DFT results

trigonal Zn6SSe4Te (P3m1, no. 156) was studied in r²SCAN+rVV10, where its heat of formation equals -0.78 eV/atom.

monoclinic In3Ga2Bi2 (C2/m, no. 12) was studied in OFR2 (remark: doubtful: it relaxed to a cell whose proportions differ from the given one's by over 8%), where its heat of formation equals 0.06 eV/atom.

Within PET-OMAD-S (machine-learned potential), orthorhombic Ti3Nb3Si4 (Amm2, no. 38) is found to have a heat of formation of -0.82 eV/atom.

Within RPA@r²SCAN, cubic boron nitride (F-43m, no. 216) is found to have a heat of formation of -1.31 eV/atom. Experiment gives BN (F-43m) a formation enthalpy of -266.1 kJ/mol (cubic (c-BN), 298 K).

orthorhombic Ta4C3Si (Pmm2, no. 25) was studied in SevenNet-l3i5 (machine-learned potential) (remark: doubtful: it relaxed to a cell whose proportions differ from the given one's by over 8%), where its heat of formation equals -0.04 eV/atom.

HfTiAg4Al2 (P-6m2) was studied in BEEF-vdW, where its heat of formation equals 0.07 eV/atom.

Within vdW-DF3-opt2, Ta4Nb3V (P4/mmm) is found to have a heat of formation of 0.01 eV/atom.

Within DFT (PBEsol), triclinic CaTlSbBr3Cl3 (P1, no. 1) is found to have a heat of formation of -1.37 eV/atom.

hexagonal MgZnSn (P6_3mc, no. 186) was studied in PET-MAD-S 1.6 (machine-learned potential), where its heat of formation equals -0.09 eV/atom.

tetragonal MgPt6Sn (P4/mmm, no. 123) was studied in hybrid DFT (HSE06), where its heat of formation equals -0.62 eV/atom.

tetragonal Sc2AsSe (P4/mmm, no. 123) was studied in TPSS, where its heat of formation equals -1.63 eV/atom.

rhombohedral TaNbMoP3 (R3, no. 146) was studied in DFT (LDA) (remark: doubtful: it includes the strain energy of another functional's geometry), where its heat of formation equals -0.95 eV/atom.

Within DFT (PBEsol), tetragonal Pb2VO4 (I4/mmm, no. 139) is found to have a heat of formation of -1.65 eV/atom.

Within SevenNet-0 (machine-learned potential), In2Al3As3Sb2 (Imm2) is found to have a heat of formation of -0.28 eV/atom.

trigonal Zr3Nb2TiN6 (P3m1, no. 156) was studied in DFT (PBEsol), where its heat of formation equals -1.64 eV/atom.

Within PET-OMat-S (machine-learned potential), trigonal MgLaNi2P2 (P-3m1, no. 164) is found to have a heat of formation of -0.90 eV/atom.

cubic ordered Sn0.75Ge0.25 (Fm-3m, no. 225) was studied in hybrid DFT (HSE06), where its heat of formation equals 0.28 eV/atom.

Within PET-OMat-S (machine-learned potential), rhombohedral Sr2Rh3Sn (R-3m, no. 166) is found to have a heat of formation of -0.44 eV/atom.

Within hybrid DFT (HSE06), orthorhombic ZrTi2Ag3Zn3In3 (Cmm2, no. 35) is found to have a heat of formation of -0.16 eV/atom.

InAl4Sb2P3 (Cm) was studied in SevenNet-l3i5 (machine-learned potential), where its heat of formation equals -0.36 eV/atom.

Within optB86b-vdW, monoclinic CaGeTe2 (Pm, no. 6) is found to have a heat of formation of -0.90 eV/atom.

Within DFT (LDA), BaCa2Mg (P4/mmm) is found to have a heat of formation of -0.02 eV/atom.

ScGe2InSe5 (P3m1) was studied in rVV10, where its heat of formation equals -0.67 eV/atom.

Within optB88-vdW, Hf4N4At3Br (Fmm2) (remark: doubtful: it includes the strain energy of another functional's geometry) is found to have a heat of formation of -1.75 eV/atom.